Simulation summary

P42/nmc ZrO2(101) on Fm-3m Ir(111) | r2SCAN+rVV10 (remark: it rests on a soft mode; this method missed its lab check) | film k-value (static, out-of-plane): 47.3
SiO₂(101) [P4₁2₁2] deposited on hexagonal Co(0001) | r2SCAN+rVV10 (remark: this method missed its lab check) | film k-value (static, out-of-plane): 4.05
Pnma YAlO3(001) on P42/mnm RuO2(100) | r2SCAN+rVV10 (remark: this method missed its lab check) | film k-value (static, out-of-plane): 17.2
LaOF(101) deposited on ML MoTe₂ | r2SCAN+rVV10 (remark: this method missed its lab check) | film k-value (static, out-of-plane): 13.6
rhombohedral Al₂O₃(0001) deposited on Pd(111) | r2SCAN+rVV10 (remark: this method missed its lab check) | film k-value (static, out-of-plane): 11.3
hexagonal BN(0001) deposited on TiN(100) | r2SCAN+rVV10 (remark: this method missed its lab check) | film k-value (static, out-of-plane): 3.25
P63mc BeO(11-20) on Im-3m Fe(100) | r2SCAN+rVV10 (remark: this method missed its lab check) | film k-value (static, out-of-plane): 6.70
SrF₂(111) deposited on body-centered cubic W(110) | r2SCAN+rVV10 (remark: this method missed its lab check) | film k-value (static, out-of-plane): 6.39
La₂SiO₅(100) deposited on Fe(110) | r2SCAN+rVV10 (remark: this method missed its lab check) | film k-value (static, out-of-plane): 13.4
Si₂N₂O(010) deposited on Ni(111) | r2SCAN+rVV10 (remark: this method missed its lab check) | film k-value (static, out-of-plane): 6.14
Fm-3m ZrO2(111), distorted by relaxation, on Fm-3m Pd(111) | r2SCAN+rVV10 (remark: it rests on a soft mode; this method missed its lab check) | film k-value (static, out-of-plane): 35.8
AlN(101̄0) deposited on NiSi(011) | r2SCAN+rVV10 (remark: this method missed its lab check) | film k-value (static, out-of-plane): 7.87
monoclinic HfO₂(101̄) deposited on TiAl(101) | r2SCAN+rVV10 (remark: this method missed its lab check) | film k-value (static, out-of-plane): 16.2
CaF₂(110) deposited on TiN(100) | r2SCAN+rVV10 (remark: this method missed its lab check) | film k-value (static, out-of-plane): 6.95
Pm-3m LaAlO3(110), distorted by relaxation, on Fm-3m Pd(110) | r2SCAN+rVV10 (remark: this method missed its lab check) | film k-value (static, out-of-plane): 29.7
YF₃(111) deposited on Rh(110) | r2SCAN+rVV10 (remark: this method missed its lab check) | film k-value (static, out-of-plane): 11.4